According to r²SCAN, Li4AgAu3O4 (space group C2/m) has a total (electronic + ionic) dielectric constant of 13.8.
At the PBEsol level, KLiO2 (space group P63/mmc) shows a total (electronic + ionic) dielectric constant of 7.8.
According to PBEsol, Ba3Y4O9 (space group R3) has a total (electronic + ionic) dielectric constant of 23.4.
According to r²SCAN, Ba2Ga2TaNbO10 (space group P-1) ((001) biaxial strain, ε = +2.4%) has a total (electronic + ionic) dielectric constant of 29.2.
At the PBEsol level, TiSiC2 (space group R3m) ((0001) biaxial strain, ε = +2%) (remark: doubtful) shows a total (electronic + ionic) dielectric constant of 20.6.
At the PBEsol level, BaSrCaAs2 (space group Cmc21) (remark: doubtful) shows a total (electronic + ionic) dielectric constant of 18.4.
According to r²SCAN, AcLuO3 (space group Cm) (remark: doubtful: the cell's symmetry or starting geometry may have kept it from a lower structure) has a total (electronic + ionic) dielectric constant of 20.2.
According to r²SCAN, bismuth oxide (space group R-3c) has a total (electronic + ionic) dielectric constant of 48.2. As measured, Bi2O3 (P21/c) has a static permittivity of 18.2 (298 K, at 2 MHz).
At the PBEsol level, Sc2InAlN4 (space group Pm) (+1% uniaxial strain along [010]) shows a total (electronic + ionic) dielectric constant of 13.3.
At the PBEsol level, Cs2Na2HgP2 (space group R-3m) (remark: doubtful) shows a total (electronic + ionic) dielectric constant of 9.5.
According to r²SCAN, MgCdZn2S4 (space group P-42m) has a total (electronic + ionic) dielectric constant of 8.1.
At the r²SCAN level, Ca2ThS4 (space group Cmmm) (uniaxially strained by -1.5% along [001]) shows a total (electronic + ionic) dielectric constant of 10.9.
According to r²SCAN, Rb3CdH5 (space group I4/mcm) ((001) biaxial strain, ε = +2.4%) has a total (electronic + ionic) dielectric constant of 9.4.
According to r²SCAN, Rb4OSe (space group P4/mmm) (remark: doubtful: two programs disagree under PBEsol) has a total (electronic + ionic) dielectric constant of 11.9.
At the PBEsol level, CsYTe2 (space group P-3m1) shows a total (electronic + ionic) dielectric constant of 13.6.
According to r2SCAN+D4, NaLi2AgI4 (space group I-42m) has a total (electronic + ionic) dielectric constant of 4.9.
According to r²SCAN, zincblende gallium nitride (space group F-43m) (under +3% shear between [110] and [001]) has a total (electronic + ionic) dielectric constant of 10.0. Measurements on unstrained GaN (zincblende, F-43m) find a static permittivity of 9.3.
At the r2SCAN+D3(BJ)-ATM level, TiO2-II (space group Pbcn) (+5.4% shear strain between [001] and [100]) shows a total (electronic + ionic) dielectric constant of 68.2. Measurements on unstrained TiO2 (phase not stated) find a static permittivity of 85 (at 1 MHz).
According to PBEsol, BaHfN2 (space group I-42d) has a total (electronic + ionic) dielectric constant of 15.7.
At the r²SCAN level, KHO (space group Cmc21) shows a total (electronic + ionic) dielectric constant of 7.7.
At the r²SCAN level, Sr2OPo (space group P4/nmm) shows a total (electronic + ionic) dielectric constant of 13.0.
At the PBEsol level, CsCaSb (space group P4/nmm) shows a total (electronic + ionic) dielectric constant of 11.2.
At the r2SCAN+D3(BJ)-ATM level, KSrRhH6 (space group F-43m) ((110) biaxial strain, ε = +2%) shows a total (electronic + ionic) dielectric constant of 8.0.
At the r²SCAN level, Ag2Al2Se2TeS (space group P1) (P = 2 GPa) shows a total (electronic + ionic) dielectric constant of 8.7.